{"formula": "YZrTe", "sg": "P4/nmm", "xc": "GGA-PBEsol", "theoretical band gap [eV]": 0.0}